Computed values

We ran GW (G₀W₀@r2SCAN) on ordered Sr0.5Ca0.5O (R-3m) (SL with (m, n) = (2, 2)) and found that its calculated energy band gap is 5.34 eV.
We ran B3LYP on orthorhombic BaTiO3 and found that its calculated energy band gap is 3.89 eV. When BaTiO3 (P4mm) is measured, the band gap is 3.05 eV (approximate value).
When CuPdSn (I4/mmm) is calculated with HSE06, the calculated energy band gap is 0.00 eV.
When Fe6Al2N (P4/mmm) is calculated with r²SCAN, the calculated energy band gap is 0.00 eV.
When a nanosheet of TaSe2 is calculated with LDA, the calculated energy band gap is 0.00 eV.
We ran HSE06 on Pt2SnGeO2 (Pc) (SL with (m, n) = (1, 1)) and found that its calculated energy band gap is 1.37 eV.
When Ag2O3 (Fdd2) is calculated with GW (G₀W₀@r2SCAN), the calculated energy band gap is 1.23 eV.
We ran PBEsol on MgCoPtIn (P4/mmm) (SL with (m, n) = (1, 1)) and found that its calculated energy band gap is 0.00 eV.
When CoInSn (P4/nbm) (SL with (m, n) = (2, 2)) is calculated with HSE06, the calculated energy band gap is 0.00 eV.
We ran GLLB-SC on SnS2 (I-42d) and found that its calculated energy band gap is 3.58 eV. Experimentally, SnS2 (P-3m1) has a band gap of 2.31 eV.
We ran MN12-SX on Mg2PdCu3 (R-3m) and found that its calculated energy band gap is 0.00 eV.
We ran HSE06+D3(BJ) on Zr4S4Se3Te (P3m1) and found that its calculated energy band gap is 0.00 eV.